Relaxed structures from a DFT study of an extra C atom in amorphous Ta36Si14N50

They can include metastable forms, forms that only their symmetry keeps from distorting, and reference structures, such as a clean host or a free molecule. Many lattices were held, and may come from another functional. Learned potentials proposed many of the starting structures, and made any amorphous part.

A cell of the glass with one added C atom (1 C, 56 N, 16 Si and 40 Ta atoms), relaxed in r2SCAN:
113
Lattice="11.0577 0.0484 -0.0249 0.0486 11.1863 -0.1734 -0.0242 -0.1724 11.2624" pbc="T T T"
N 4.144 6.11 0.142
N 7.993 6.093 0.132
N 10.196 1.539 0.155
Ta 10.252 10.359 0.183
N 1.929 1.365 0.406
Ta 5.978 1.675 0.375
N 1.798 4.173 0.47
Ta 9.738 7.389 0.493
N 3.775 8.806 0.454
N 7.404 3.148 0.733
N 1.23 9.788 0.806
Ta 5.291 10.225 1.136
Si 2.601 2.816 1.178
N 4.369 2.807 1.226
Si 8.043 4.709 1.165
N 6.273 8.396 1.476
N 9.673 4.051 1.576
Ta 4.641 7.28 1.696
Ta 8.895 1.946 1.796
N 10.008 8.996 1.903
N 3.479 10.97 1.917
Ta 2.578 8.906 2.234
Ta 7.903 9.391 2.2
Ta 5.316 4.27 2.316
Ta 1.469 0.383 2.47
N 7.087 5.21 2.52
Si 6.767 0.629 2.675
N 9.774 6.488 2.713
Si 10.301 10.699 2.662
N 2.354 2.326 2.822
N 4.076 5.614 2.836
N 1.298 7.479 2.81
Ta 4.373 1.344 3.105
N 10.611 1.587 3.067
Si 10.24 4.86 3.06
Si 10.725 7.871 3.07
N 7.732 8.188 3.719
N 8.106 2.514 3.866
N 0.66 4.45 3.887
Ta 2.726 6.572 3.93
N 5.151 3.322 4.001
Ta 7.899 6.312 4.124
Ta 0.877 2.454 4.34
Si 3.976 8.745 4.358
N 1.802 0.521 4.538
N 10.509 8.689 4.548
Ta 9.081 0.813 4.566
Si 8.874 3.768 4.849
N 4.553 0.866 5.091
Ta 0.477 10.353 5.085
Ta 6.458 1.966 5.24
N 6.289 5.661 5.244
N 7.325 11.121 5.174
Si 4.987 4.448 5.3
Ta 8.476 9.162 5.449
N 10.18 2.842 5.643
N 3.686 5.485 5.604
N 1.366 6.581 5.627
N 9.032 6.925 5.729
Ta 5.484 10.383 5.862
N 9.793 10.958 6.03
Ta 0.511 4.536 6.067
N 6.609 8.575 6.063
N 1.747 2.764 6.25
Ta 5.19 7.198 6.179
Ta 2.712 0.967 6.34
Ta 10.93 7.766 6.316
N 5.345 3.371 6.607
Ta 7.272 4.367 6.827
Si 2.63 6.149 6.768
Si 9.452 5.728 7.029
N 1.406 10.881 6.953
N 7.792 2.417 7.054
N 3.983 10.677 7.155
Ta 8.08 0.403 7.365
Ta 2.703 9.176 7.406
N 3.558 7.326 7.59
N 1.685 5.125 7.701
C 9.038 9.111 7.66
Ta 9.708 2.948 7.843
N 6.383 10.639 7.889
N 0.813 8.27 8
Ta 10.726 10.404 7.956
Ta 7.034 8.769 8.117
N 3.524 1.881 8.171
Ta 1.961 3.228 8.319
Si 6.162 6.319 8.429
N 9.624 0.972 8.553
Ta 5.06 3.453 8.626
Ta 0.225 6.078 8.924
Ta 4.803 0.513 8.962
N 6.593 4.716 9.017
N 0.602 2.405 9.447
Ta 8.554 5.38 9.418
Si 9.383 8.311 9.36
N 2.927 9.333 9.352
N 6.046 1.99 9.543
N 3.433 4.175 9.479
N 5.72 7.622 9.516
N 9.053 3.455 9.789
N 0.672 10.693 9.833
Ta 3.805 7.534 10.049
Ta 0.969 8.55 10.016
N 1.935 6.594 10.141
Ta 8.38 1.61 10.313
Si 0.578 1.108 10.553
N 10.427 5.627 10.685
N 4.611 0.046 10.84
Si 2.733 5.116 10.772
Ta 10.844 3.786 10.888
Ta 7.35 7.908 10.949
Ta 2.745 10.454 11.042
Si 7.577 10.534 11.027

A cell of the glass after its guest was taken out (56 N, 16 Si and 40 Ta atoms), relaxed in r2SCAN:
112
Lattice="11.0577 0.0484 -0.0249 0.0486 11.1863 -0.1734 -0.0242 -0.1724 11.2624" pbc="T T T"
N 4.189 6.082 0.099
N 10.194 1.554 0.168
N 7.987 6.11 0.151
Ta 10.233 10.411 0.232
N 1.916 1.342 0.369
Ta 5.964 1.666 0.371
N 1.802 4.156 0.455
Ta 9.733 7.357 0.498
N 3.78 8.775 0.49
N 7.367 3.154 0.775
N 1.216 9.781 0.804
Ta 5.302 10.211 1.136
Si 2.589 2.789 1.162
N 4.347 2.775 1.201
Si 8.038 4.711 1.183
N 6.293 8.386 1.476
N 9.662 4.048 1.585
Ta 4.678 7.227 1.672
Ta 8.886 1.932 1.843
N 9.989 8.99 1.899
N 3.482 10.962 1.914
Ta 2.577 8.89 2.215
Ta 7.903 9.405 2.197
Ta 5.334 4.227 2.284
Ta 1.457 0.353 2.482
N 7.078 5.239 2.529
Si 6.752 0.631 2.669
N 9.78 6.484 2.733
Si 10.273 10.747 2.706
N 2.35 2.292 2.811
N 4.063 5.553 2.772
N 1.297 7.471 2.798
Ta 4.374 1.329 3.108
N 10.617 1.573 3.082
Si 10.238 4.848 3.061
Si 10.729 7.882 3.065
N 7.729 8.195 3.699
N 8.086 2.508 3.885
N 0.642 4.412 3.891
Ta 2.767 6.562 3.889
N 5.152 3.313 3.987
Ta 7.92 6.328 4.126
Si 4.056 8.721 4.259
Ta 0.909 2.426 4.355
N 10.495 8.697 4.547
N 1.806 0.463 4.556
Ta 9.191 0.922 4.675
Si 8.867 3.784 4.851
N 4.56 0.84 5.088
Ta 0.445 10.361 5.126
Ta 6.432 1.963 5.241
N 6.297 5.668 5.23
N 7.318 -0.045 5.311
Si 4.994 4.449 5.272
Ta 8.485 9.253 5.371
N 10.166 2.814 5.639
N 3.709 5.498 5.564
N 1.399 6.574 5.577
N 9.052 6.941 5.762
Ta 5.535 10.416 5.892
Ta 0.527 4.499 6.064
Ta 5.228 7.216 6.12
N 6.631 8.582 6.072
N 9.74 10.931 6.114
N 1.75 2.73 6.261
Ta 10.956 7.7 6.264
Ta 2.68 0.911 6.378
N 5.347 3.397 6.594
Si 2.653 6.169 6.726
Ta 7.263 4.433 6.824
Si 9.477 5.714 7.042
N 1.321 10.864 7.008
N 7.802 2.53 7.077
N 3.978 10.581 7.149
Ta 7.994 0.507 7.36
N 3.55 7.408 7.481
Ta 2.579 9.201 7.503
N 1.732 5.127 7.674
Ta 9.715 2.988 7.894
N 0.689 8.21 8.023
Ta 10.482 10.289 7.988
N 6.439 10.618 7.954
N 3.538 1.849 8.149
Ta 7.396 8.837 8.053
Ta 1.964 3.22 8.317
Si 6.275 6.461 8.413
N 9.534 0.982 8.585
Ta 5.074 3.434 8.617
Ta 4.84 0.469 8.942
Ta 0.259 6.024 8.93
N 6.548 4.799 8.963
N 0.566 2.376 9.413
Ta 8.559 5.42 9.406
N 5.716 7.801 9.397
N 2.874 9.335 9.403
N 3.449 4.148 9.466
Si 9.397 8.4 9.536
N 6.045 2 9.552
N 9.002 3.482 9.834
N 0.543 10.653 9.82
Ta 0.958 8.548 10.037
N 1.968 6.593 10.143
Ta 3.849 7.558 10.078
Ta 8.37 1.649 10.344
Si 0.549 1.075 10.515
Si 2.75 5.1 10.748
N 10.44 5.618 10.685
N 4.645 -0.003 10.821
Ta 10.859 3.762 10.877
Ta 7.265 7.873 10.907
Si 7.585 10.522 11.049
Ta 2.764 10.46 11.086

A cell of the glass with one added C atom (1 C, 56 N, 16 Si and 40 Ta atoms), relaxed in r2SCAN:
113
Lattice="10.7636 0.2143 0.0063 0.2083 11.085 0.1058 0.0055 0.1071 11.3319" pbc="T T T"
N 0.247 1.292 0.219
N 4.64 3.733 0.196
N 2.89 5.93 0.21
N 0.658 8.503 0.156
Ta 1.163 4.919 0.273
Si 8.286 5.664 0.261
N 5.547 1.007 0.502
Ta 2.249 1.897 0.485
Ta 4.547 7.157 0.519
Ta 9.33 8.249 0.921
N 9.266 10.373 0.861
N 2.67 10.71 0.884
Ta 0.616 10.378 1
Si 8.152 2.232 1.566
N 1.23 3.374 1.604
Ta 6.358 8.999 1.709
Si 4.611 4.213 1.848
N 5.321 5.789 1.93
Si 9.966 5.922 1.907
N 3.496 1.839 2.117
Ta 1.122 7.551 2.156
N 3.245 8.124 2.2
Ta 10.569 2.144 2.349
N 4.906 10.281 2.304
Si 3.221 9.867 2.354
Ta 5.572 0.982 2.542
Ta 7.257 6.383 2.517
N 8.103 8.426 2.635
Ta 8.894 10.878 2.806
N 5.509 3.175 2.946
N 3.331 4.67 2.98
Si 2.193 1.321 3.118
Si 7.198 3.621 3.099
Ta 1.193 4.657 3.282
Ta 3.976 6.651 3.332
N 10.079 3.492 3.829
N 2.671 10.779 3.788
N 5.769 7.655 3.917
Ta 9.653 7.689 3.915
Ta 0.638 10.069 3.88
N 10.128 0.876 4.03
N 7.157 0.402 4.061
Si 9.013 4.862 4.058
N 1.896 2.625 4.279
Ta 3.856 3.117 4.363
N 8.096 6.335 4.46
Ta 7.157 9.272 4.469
N 9.348 9.629 4.538
N 4.556 1.228 4.597
Ta 8.689 2.072 4.841
Ta 1.574 7.297 5.075
N 1.663 5.212 5.232
N 3.628 6.95 5.319
Si 5.066 7.866 5.591
N 1.783 9.286 5.597
Ta 0.335 3.71 5.718
C 5.382 9.68 5.683
Ta 6.117 0.522 5.834
Ta 3.515 10.816 5.793
N 4.329 4.099 5.932
N 10.44 7.517 5.916
N 7.108 2.34 6.285
Ta 8.756 6.139 6.382
N 10.042 2.217 6.495
Ta 9.369 9.433 6.55
N 1.999 0.896 6.603
N 7.142 4.954 6.734
Ta 2.87 5.394 6.841
Si 0.416 0.94 7.238
Ta 5.759 3.602 7.226
N 5.466 7.354 7.231
N 8.145 10.938 7.165
N 4.52 0.923 7.315
N 10.151 4.955 7.32
Ta 6.854 9.036 7.265
Si 1.622 9.378 7.334
N 2.003 3.547 7.359
Ta 8.533 3.432 7.505
N 3.302 9.562 7.608
N 10.925 10.584 7.597
Ta 0.42 6.628 7.845
Ta 2.968 1.895 8.239
Si 8.012 1.013 8.359
Ta 6.593 6.112 8.38
Si 8.667 7.647 8.535
N 2.973 6.494 8.627
Si 5.498 10.875 8.585
N 1.072 8.414 8.68
Ta 4.394 8.446 8.741
N 0.853 1.581 8.798
N 4.364 3.365 8.762
Ta 0.703 3.988 8.831
N 6.977 3.881 9.093
N 6.488 0.862 9.252
N 9.672 3.319 9.542
N 9.139 0.507 9.657
Ta 10.433 9.744 9.676
N 0.523 5.859 9.812
Ta 3.949 5.14 9.889
Si 10.348 1.742 9.982
N 5.467 6.555 10.098
N 8.974 8.554 10.137
N 3.533 1.331 10.185
Ta 5.499 2.555 10.345
Si 8.211 3.83 10.335
Ta 1.96 7.48 10.283
N 1.986 3.615 10.371
Ta 7.053 7.864 10.595
N 3.594 8.735 10.618
N 6.362 9.828 11.097
Ta 4.45 10.691 11.107
Ta 7.407 0.284 11.226
N 7.578 2.51 11.238

A cell of the glass after its guest was taken out (56 N, 16 Si and 40 Ta atoms), relaxed in r2SCAN:
112
Lattice="10.7636 0.2143 0.0063 0.2083 11.085 0.1058 0.0055 0.1071 11.3319" pbc="T T T"
N 0.273 1.304 0.212
N 4.635 3.721 0.224
Si 8.338 5.658 0.227
N 0.655 8.506 0.15
Ta 1.149 4.917 0.278
N 2.863 5.931 0.265
N 5.541 0.996 0.511
Ta 2.274 1.902 0.495
Ta 4.518 7.155 0.504
Ta 9.337 8.258 0.916
N 9.261 10.372 0.875
N 2.673 10.718 0.878
Ta 0.616 10.388 0.991
Si 8.163 2.216 1.555
N 1.255 3.381 1.613
Ta 6.346 8.995 1.754
Si 4.635 4.214 1.875
N 5.346 5.793 1.943
Si 9.983 5.939 1.916
N 3.508 1.832 2.146
Ta 1.135 7.554 2.15
N 3.225 8.127 2.172
Ta 10.578 2.163 2.332
N 4.878 10.261 2.323
Ta 7.308 6.363 2.448
Si 3.19 9.868 2.354
Ta 5.564 0.935 2.544
N 8.099 8.424 2.641
Ta 8.894 10.887 2.818
N 5.53 3.159 2.971
N 3.359 4.669 3.014
Si 2.182 1.325 3.122
Si 7.223 3.596 3.09
Ta 1.225 4.668 3.292
Ta 3.974 6.672 3.32
N 10.097 3.518 3.82
N 5.73 7.783 3.849
N 2.656 10.783 3.799
Ta 9.633 7.701 3.926
Ta 0.628 10.062 3.851
N 10.17 0.894 4.021
N 7.141 0.379 4.067
Si 8.987 4.86 4.06
N 1.92 2.636 4.286
Ta 3.883 3.075 4.363
N 8.035 6.34 4.439
Ta 7.149 9.226 4.529
N 9.358 9.647 4.544
N 4.553 1.12 4.629
Ta 8.723 2.071 4.808
Ta 1.58 7.3 5.068
N 1.668 5.237 5.247
N 3.67 7.004 5.311
Si 5.194 7.77 5.598
N 1.757 9.313 5.581
Ta 0.32 3.726 5.721
Ta 6.157 0.619 5.845
N 4.33 4.092 5.923
N 10.442 7.523 5.903
Ta 3.391 10.867 5.856
N 7.144 2.32 6.319
Ta 8.729 6.161 6.352
N 1.962 0.956 6.537
N 10.045 2.218 6.49
Ta 9.358 9.425 6.553
N 7.141 4.947 6.724
Ta 2.883 5.403 6.851
Si 0.393 0.937 7.24
Ta 5.759 3.6 7.225
Ta 6.805 9.041 7.194
N 8.15 10.91 7.201
N 4.497 0.926 7.311
N 10.133 4.977 7.303
N 5.439 7.284 7.277
Si 1.592 9.322 7.317
N 2.005 3.571 7.368
Ta 8.541 3.418 7.497
N 3.292 9.555 7.531
N 10.932 10.577 7.586
Ta 0.396 6.632 7.828
Ta 2.99 1.925 8.264
Si 8.016 0.997 8.381
Ta 6.621 6.076 8.411
Si 8.626 7.673 8.52
N 2.973 6.489 8.637
Si 5.496 10.863 8.551
N 1.069 8.412 8.688
Ta 4.394 8.442 8.711
N 0.872 1.556 8.787
N 4.369 3.376 8.766
Ta 0.699 4.015 8.827
N 6.986 3.903 9.094
N 6.477 0.845 9.249
N 9.681 3.309 9.529
N 9.151 0.514 9.675
Ta 10.435 9.746 9.688
N 0.516 5.867 9.799
Ta 3.923 5.138 9.936
Si 10.37 1.741 9.978
N 5.473 6.536 10.114
N 8.944 8.592 10.125
N 3.546 1.337 10.189
Si 8.221 3.817 10.33
Ta 1.956 7.455 10.269
Ta 5.496 2.549 10.361
N 1.986 3.617 10.363
Ta 7.041 7.863 10.61
N 3.599 8.742 10.587
N 6.351 9.815 11.125
Ta 4.451 10.668 11.087
Ta 7.399 0.274 11.241
N 7.564 2.508 11.232

A cell of the glass with one added C atom (1 C, 56 N, 16 Si and 40 Ta atoms), relaxed in r2SCAN:
113
Lattice="10.9999 0.1486 -0.1137 0.1466 11.0751 -0.1838 -0.1111 -0.1854 11.3589" pbc="T T T"
N 8.349 6.061 -0.055
Si 10.195 2.531 -0.017
N 5.023 2.129 0.195
N 7.591 0.624 0.262
N 0.888 2.577 0.334
Si 2.094 3.822 0.319
N 4.54 5.168 0.344
N 9.607 9.676 0.283
N 1.458 5.407 0.36
Ta 0.54 8.801 0.572
Ta 5.815 9.079 0.701
Ta 8.666 7.87 0.8
N 2.797 0.5 1.047
Si 6.271 1.287 1.07
Ta 8.217 4.233 1.058
Ta 3.483 6.856 1.118
Ta 9.562 0.371 1.528
N 9.38 2.476 1.499
N 4.07 8.701 1.549
Ta 5.034 3.9 1.73
N 1.687 7.694 1.812
N 5.636 11.061 1.837
N 2.935 3.448 1.857
N 6.655 5.289 1.871
N 9.745 4.933 1.95
N 6.775 2.662 2.05
Ta 0.289 6.059 2.072
N 7.302 8.837 2.072
Ta 1.634 1.937 2.397
N 9.924 7.679 2.35
Ta 3.707 10.395 2.475
Si 0.599 10.395 2.83
N 8.113 0.352 2.917
Ta 6.887 6.992 3.006
Ta 10.382 3.393 3.119
Si 4.486 5.867 3.426
N 1.89 0.206 3.48
Si 7.407 1.915 3.519
Ta 6.639 10.235 3.527
Ta 2.215 7.156 3.824
Ta 2.472 4.233 3.867
N 2.97 9.017 4.024
N 5.908 8.405 4.155
N 8.991 2.315 4.277
N 1.09 2.613 4.32
N 4.674 10.856 4.261
Ta 9.531 11.041 4.279
Ta 9.964 7.956 4.37
N 0.161 9.616 4.358
N 3.839 2.433 4.581
Si 0.212 5.507 4.598
N 8.095 6.715 4.595
N 8.431 9.503 4.631
Ta 2.792 0.782 5.281
Ta 5.631 1.441 5.282
Si 5.99 4.206 5.372
Ta 4.429 8.938 5.502
Ta 4.036 6.016 5.835
Ta 1.497 9.076 5.799
Ta 7.281 8.215 5.891
Si 9.027 2.329 5.993
N 2.711 7.53 6.061
Ta 0.806 3.501 6.217
Ta 9.086 5.685 6.177
N 2.513 4.725 6.334
C 6.088 10.246 6.274
N 9.879 0.843 6.383
N 7.454 1.807 6.379
Ta 3.874 3.243 6.502
N 7.216 4.612 6.543
N 9.748 3.716 6.638
N 5.456 7.335 6.574
N 3.1 10.356 6.602
N 2.126 1.993 6.74
Ta 1.254 6.31 7.034
Ta 7.586 0.011 7.301
Ta 9.813 8.346 7.343
N 8.005 7.072 7.479
N 0.515 9.533 7.499
N 10.372 6.351 7.719
Si 10.54 0.1 7.828
Ta 4.669 0.339 7.832
Ta 6.374 2.814 7.793
Ta 6.253 5.917 7.866
N 4.347 2.446 8.347
N 9.275 10.353 8.264
N 0.805 3.56 8.445
N 6.548 0.749 8.715
Ta 9.992 4.132 8.725
Ta 2.208 9.866 8.719
Ta 2.178 2.165 8.798
N 0.704 0.721 8.907
N 1.781 6.338 9.042
N 3.607 8.414 9.009
Si 5.048 9.358 9.201
N 4.728 5.815 9.309
Ta 8.908 6.504 9.377
Si 7.463 4.045 9.646
N 2.995 0.501 9.729
Si 3.342 6.873 9.749
Si 7.003 8.25 9.868
Ta 4.795 3.817 9.973
Ta 8.526 10.448 10.206
N 2.858 3.362 10.257
Si 0.595 5.855 10.255
N 1.315 9.294 10.351
N 9.154 3.479 10.464
N 5.007 10.221 10.723
N 10.503 7.2 10.824
N 10.033 0.697 10.857
Ta 1.073 0.239 11.057
Ta 6.184 6.041 11.137
Si 3.923 0.541 11.193

A cell of the glass after its guest was taken out (56 N, 16 Si and 40 Ta atoms), relaxed in r2SCAN:
112
Lattice="10.9999 0.1486 -0.1137 0.1466 11.0751 -0.1838 -0.1111 -0.1854 11.3589" pbc="T T T"
N 8.33 6.053 -0.067
Si 10.192 2.525 -0.021
N 7.583 0.605 0.2
N 5.023 2.128 0.168
N 0.886 2.583 0.327
Si 2.107 3.819 0.332
N 4.545 5.157 0.349
N 9.604 9.658 0.289
N 1.479 5.405 0.376
Ta 0.544 8.782 0.595
Ta 5.819 9.089 0.713
Ta 8.672 7.843 0.822
N 2.8 0.504 1.047
Si 6.283 1.29 1.023
Ta 8.223 4.245 1.047
Ta 3.517 6.857 1.138
Ta 9.581 0.365 1.512
N 9.384 2.48 1.499
N 4.097 8.712 1.596
Ta 5.047 3.906 1.748
N 1.723 7.707 1.839
N 5.651 11.087 1.826
N 2.937 3.447 1.875
N 9.762 4.948 1.926
N 6.66 5.291 1.885
N 6.792 2.655 2.011
Ta 0.311 6.07 2.073
N 7.317 8.838 2.103
N 9.982 7.723 2.346
Ta 1.627 1.946 2.402
Ta 3.729 10.419 2.492
Si 0.615 10.389 2.815
N 8.138 0.34 2.916
Ta 6.897 6.998 2.996
Ta 10.37 3.419 3.117
N 1.894 0.214 3.476
Si 7.43 1.911 3.481
Si 4.511 5.868 3.453
Ta 6.637 10.242 3.484
Ta 2.256 7.181 3.831
Ta 2.469 4.252 3.888
N 2.984 9.054 4.067
N 8.995 2.314 4.269
N 1.071 2.639 4.305
N 5.958 8.472 4.265
N 0.158 9.603 4.346
N 4.711 10.883 4.31
Ta 9.563 11.07 4.282
Ta 9.983 7.94 4.384
N 3.758 2.471 4.57
Si 0.224 5.535 4.598
N 8.153 6.744 4.568
N 8.36 9.687 4.87
Ta 5.553 1.542 5.158
Ta 2.779 0.755 5.297
Si 5.975 4.248 5.366
Ta 4.423 8.954 5.525
Ta 1.498 9.123 5.814
Ta 4.045 6.045 5.868
Ta 7.329 8.137 5.923
Si 8.95 2.324 5.993
N 2.701 7.557 6.093
N 7.364 1.729 6.239
Ta 0.803 3.518 6.196
Ta 9.136 5.642 6.166
N 2.501 4.745 6.313
N 9.789 0.829 6.41
Ta 3.869 3.271 6.507
N 7.243 4.577 6.519
N 9.749 3.671 6.644
N 5.468 7.381 6.627
N 3.156 10.357 6.631
N 2.116 1.998 6.75
Ta 7.801 10.898 6.915
Ta 1.278 6.3 7.086
Ta 9.868 8.304 7.343
N 8.029 7.029 7.496
N 0.503 9.566 7.511
Ta 6.377 2.738 7.738
N 10.392 6.335 7.732
Si 10.509 0.122 7.847
Ta 4.544 0.415 7.913
Ta 6.257 5.881 7.86
N 9.238 10.358 8.241
N 6.46 0.579 8.426
N 4.338 2.476 8.35
N 0.832 3.655 8.427
Ta 9.987 4.118 8.726
Ta 2.205 9.858 8.733
Ta 2.115 2.204 8.8
N 0.653 0.771 8.922
N 3.589 8.402 9.025
N 1.785 6.337 9.079
Si 5.026 9.358 9.186
N 4.729 5.79 9.304
Ta 8.908 6.473 9.38
Si 7.446 3.961 9.618
N 2.993 0.512 9.701
Si 3.355 6.86 9.772
Si 6.978 8.229 9.858
Ta 4.811 3.784 9.983
Ta 8.525 10.372 10.194
N 2.864 3.348 10.27
Si 0.595 5.837 10.279
N 1.302 9.296 10.37
N 9.139 3.466 10.46
N 4.994 10.216 10.717
N 10.033 0.687 10.86
N 10.503 7.171 10.865
Ta 1.064 0.244 11.062
Ta 6.175 6.031 11.127
Si 3.912 0.541 11.185
